Calculated properties

According to r2SCAN meta-GGA, a Ga(Mn) center in MnCaF6 (No. 225) (1 out of 4) (remark: doubtful: the moment doesn't fit the electron count, so bands are partly filled on this k-mesh) has a net spin moment of the cell of 9.293 μB and a largest spin moment on one atom of 2.676 μB. At the DFT (PBEsol) level, a Hf(Cd) center in rock-salt cadmium selenide (Hf doping level: 12.5%) shows a density of states within about 0.4 eV of the Fermi level of 0.361 states/eV per atom.